Q: What does MACE-MPA-0 (machine-learned potential) give for triclinic AgB4Na7O10 (P1)?
A: The volume is 12.1 A^3/atom.

Q: What does AM05 give for TiWAl2Co2 (Pm) (remark: doubtful: it includes the strain energy of another functional's geometry)?
A: The total energy with respect to the Imm2-ordered phase is 15.43 meV atom⁻¹.

Task: estimate the TPSS result for zinc-blende AlAs (F-43m).
Answer: bulk modulus 71 GPa
Experiment gives AlAs (F-43m) a bulk modulus of 74 GPa (zincblende).

Task: estimate the PBE result for trigonal CoNiSi6Ti (P3m1) (under uniaxial strain of +2% in the [11-20] direction).
Answer: average transverse strain -0.627 %

Task: estimate the PET-OMat-S (machine-learned potential) result for orthorhombic GeHf (Cmcm).
Answer: volume 21.0 A^3/atom

Task: estimate the PBE result for tetragonal C2Mn5ScSn2 (I4/mmm) ((110)-plane biaxial strain: -0.75%).
Answer: spin polarization near E_F -33.28 %, max. atomic spin moment m_s 2.774 μB, strain energy 0.540 meV atom⁻¹ and avg. in-plane stress (+ = tension) -1.031 GPa

Task: estimate the PBEsol result for cubic O3SnSr (Pm-3m) (under uniaxial strain of +1% in the [111] direction).
Answer: strain energy 0.874 meV atom⁻¹ and longitudinal stress in uniaxial tension (+) or compression (−) 2.081 GPa

Q: What does PW91 give for RuCoNiGe6 (Imm2) (on the lattice of RuCoNiSi6)?
A: The D(E) averaged from about 0.2 eV below to about 0.2 eV above E_F is 0.352 states/eV per atom.

Q: What does PBE+U give for CaMn3PtO6 (R-3c)?
A: The a-axis lattice constant is 9.331 Å and the c-axis length is 10.93 Å.

Q: What does HSE06@PBE give for tetragonal ordered Zn0.5Hg0.5I2 (P-4m2) (under uniaxial strain of -0.8% in the [100] direction)?
A: The computed energy gap is 2.48 eV.

Task: estimate the SevenNet-l3i5 (machine-learned potential) result for In2CoSn (P3m1) (remark: without LO-TO splitting).
Answer: top zone-centre optical mode 226 cm-1

Q: What does PBEsol give for tetragonal ordered Ba0.5Ca0.5PbO3 (P4/mmm) (cell parameters taken from BaCaSn2O6)?
A: The D(E) averaged from about 0.2 eV below to about 0.2 eV above E_F is 0.029 states/eV per atom.

Q: What does PBEsol give for MnP-type NiSi ((010)-plane biaxial strain: -2%) (remark: doubtful: the k-mesh, or the interpolation on it, may be too coarse)?
A: The D(E) averaged from about 0.2 eV below to about 0.2 eV above E_F is 0.235 states/eV per atom.

Q: What does PBEsol give for rhombohedral ordered InGa0.5Al0.5O3 (R3)?
A: The elastic modulus C33 is 275.4 GPa, the elastic modulus C44 is 74.91 GPa, the Poisson's ratio (Voigt–Reuss–Hill average) is 0.315, the isotropic aggregate V_P is 6.868 km/s, the aggregate shear-wave velocity V_S is 3.572 km/s and the Debye temperature derived from elastic moduli is 537.3 K.

Q: What does r2SCAN give for a two-dimensional crystal of GaS (in-plane strain: +1.2%, biaxial)?
A: The conduction band minimum below the vacuum level is 3.74 eV.

Task: estimate the PBEsol result for trigonal CdMgO3Zn (P3m1) (remark: doubtful).
Answer: directional harmonic mean hole mass ⟨1/m_h*⟩⁻¹ 1.072 m₀

Q: What does PBEsol give for InAl5N6 (R3)?
A: The lowest optical-branch frequency at the BZ center (negative for an imaginary mode) is 154.0 cm-1, the mean electronic dielectric constant ε_∞ is 5.001, the zero-frequency electronic refractive index (directional average) is 2.236 and the refractive index difference n_e − n_o is 0.050.

Q: What does PW91 give for tetragonal Cu (I4/mmm)?
A: The D(E) averaged from about 0.2 eV below to about 0.2 eV above E_F is 0.316 states/eV per atom and the average v_F is 10.72 10⁵ m/s.

Q: What does PET-OMat-S (machine-learned potential) give for orthorhombic B2Ga2Mo (Imm2)?
A: The ΔE_f is 0.17 eV atom⁻¹.

Q: What does GFN1-xTB (tight binding) give for tetragonal Co3NiSi8 (I4/mmm) ((001)-plane biaxial strain: +1%)?
A: The strain energy is 1.330 meV atom⁻¹ and the avg. in-plane stress (+ = tension) is 1.534 GPa.

Q: What does TPSS give for tetragonal FNiPSn (P4/mmm)?
A: The D(E) averaged from about 0.2 eV below to about 0.2 eV above E_F is 1.023 states/eV per atom, the average v_F is 2.336 10⁵ m/s, the spin polarization near E_F is -80.74 % and the max. atomic spin moment m_s is 0.770 μB.

Q: What does PBEsol give for hexagonal Ag2Ga (P-62m)?
A: The ΔE_f is -0.09 eV atom⁻¹.

Q: What does PW91 give for rhombohedral Ag2BiO6P (R3) (under uniaxial strain of -1.2% in the [0001] direction) (remark: doubtful)?
A: The D(E) averaged from about 0.2 eV below to about 0.2 eV above E_F is 0.196 states/eV per atom.

Q: What does PET-OMat-S (machine-learned potential) give for rhombohedral N2RuZr (R-3m)?
A: The volume is 10.7 A^3/atom.

Task: estimate the LDA result for trigonal P2PbSi (P3m1) (at 4 GPa).
Answer: lowest optical-branch frequency at the BZ center (negative for an imaginary mode) 42.83 cm-1

Task: estimate the r2SCAN+D3(BJ) result for tetragonal ordered Ga0.8Al0.2As (I-4).
Answer: directional harmonic mean hole mass ⟨1/m_h*⟩⁻¹ 0.152 m₀

Task: estimate the PBEsol result for GaIn4As5 (Cm).
Answer: volume 27.1 A^3/atom

Task: estimate the Stillinger-Weber (force field) result for rhombohedral ordered Cd0.5Hg0.5S0.5Te0.5 (R3m) (at 1 GPa).
Answer: lowest optical-branch frequency at the BZ center (negative for an imaginary mode) 56.03 cm-1

Task: estimate the SevenNet-l3i5+D3(BJ) (machine-learned potential) result for monoclinic ordered Sc0.75In0.25N (C2/m) ((100)-plane biaxial strain: +0.8%).
Answer: strain energy 1.854 meV atom⁻¹ and avg. in-plane stress (+ = tension) 3.149 GPa

Q: What does PBE give for Ti3ZrO8 (Pm)?
A: The volume is 18.0 A^3/atom.

Task: estimate the RPBE result for hexagonal ordered Ge0.5Si0.5AlO3 (P-6m2) (at 3 GPa).
Answer: D(E) averaged from about 0.2 eV below to about 0.2 eV above E_F 0.168 states/eV per atom

Task: estimate the PBEsol result for PdSi2 (P63/mmc).
Answer: D(E) averaged from about 0.2 eV below to about 0.2 eV above E_F 0.433 states/eV per atom